When Sr3Ca4Mg (#123) is calculated with r²SCAN, the absorption cross section per unit volume of a small sphere in water from 400 to 700 nm is 74 μm²/μm³ and the absorption cross section per unit volume of a small sphere in water from 700 to 1350 nm is 6.4 μm²/μm³.
When Ba4TeI4 (#12) is calculated with r2SCAN+rVV10, the absorption cross section per unit volume of a small sphere in water from 400 to 700 nm is 4.1 μm²/μm³ and the absorption cross section per unit volume of a small sphere in water from 700 to 1350 nm is 30 μm²/μm³.
When Hf3Pt12In (#123) is calculated with r²SCAN, the absorption cross section per unit volume of a small sphere in water from 400 to 700 nm is 8.2 μm²/μm³ and the absorption cross section per unit volume of a small sphere in water from 700 to 1350 nm is 2.0 μm²/μm³.
When Zr2FeRh (#123) is calculated with r²SCAN, the absorption cross section per unit volume of a small sphere in water from 400 to 700 nm is 14 μm²/μm³ and the absorption cross section per unit volume of a small sphere in water from 700 to 1350 nm is 5.4 μm²/μm³.
We ran r²SCAN on YScCu (#62) and found that its absorption cross section per unit volume of a small sphere in water from 400 to 700 nm is 21 μm²/μm³ and its absorption cross section per unit volume of a small sphere in water from 700 to 1350 nm is 5.4 μm²/μm³.
When ScRhSn (#189) is calculated with r²SCAN, the absorption cross section per unit volume of a small sphere in water from 400 to 700 nm is 11 μm²/μm³ and the absorption cross section per unit volume of a small sphere in water from 700 to 1350 nm is 5.2 μm²/μm³.
We ran r²SCAN on Sc4SiAsS2 (#10) and found that its absorption cross section per unit volume of a small sphere in water from 400 to 700 nm is 17 μm²/μm³ and its absorption cross section per unit volume of a small sphere in water from 700 to 1350 nm is 8.3 μm²/μm³.
When CaTiPt2Ga2 (P-3m1) is calculated with r²SCAN, the absorption cross section per unit volume of a small sphere in water from 400 to 700 nm is 17 μm²/μm³ and the absorption cross section per unit volume of a small sphere in water from 700 to 1350 nm is 6.5 μm²/μm³.
When DyAuAl (Pnma) is calculated with r²SCAN, the absorption cross section per unit volume of a small sphere in water from 400 to 700 nm is 22 μm²/μm³ and the absorption cross section per unit volume of a small sphere in water from 700 to 1350 nm is 5.6 μm²/μm³.
When LaSc2Ga4 (#71) is calculated with r²SCAN, the absorption cross section per unit volume of a small sphere in water from 400 to 700 nm is 16 μm²/μm³ and the absorption cross section per unit volume of a small sphere in water from 700 to 1350 nm is 5.6 μm²/μm³.
When Sr3Zn4Al4 (#217) is calculated with r²SCAN, the absorption cross section per unit volume of a small sphere in water from 400 to 700 nm is 16 μm²/μm³ and the absorption cross section per unit volume of a small sphere in water from 700 to 1350 nm is 5.3 μm²/μm³.
When Ca2Ir2Sn3 (#12) is calculated with r²SCAN, the absorption cross section per unit volume of a small sphere in water from 400 to 700 nm is 15 μm²/μm³ and the absorption cross section per unit volume of a small sphere in water from 700 to 1350 nm is 7.2 μm²/μm³.
We ran r²SCAN on MgSc2NbN4 (P2/m) and found that its absorption cross section per unit volume of a small sphere in water from 400 to 700 nm is 7.7 μm²/μm³ and its absorption cross section per unit volume of a small sphere in water from 700 to 1350 nm is 22 μm²/μm³.
We ran r²SCAN on ScTi2InC (#123) and found that its absorption cross section per unit volume of a small sphere in water from 400 to 700 nm is 11 μm²/μm³ and its absorption cross section per unit volume of a small sphere in water from 700 to 1350 nm is 4.0 μm²/μm³.
We ran r²SCAN on Zr2Ti5Co2Pd (P4/mbm) and found that its absorption cross section per unit volume of a small sphere in water from 400 to 700 nm is 12 μm²/μm³ and its absorption cross section per unit volume of a small sphere in water from 700 to 1350 nm is 4.8 μm²/μm³.
We ran r²SCAN on La2IrAu (P21/m) and found that its absorption cross section per unit volume of a small sphere in water from 400 to 700 nm is 13 μm²/μm³ and its absorption cross section per unit volume of a small sphere in water from 700 to 1350 nm is 8.6 μm²/μm³.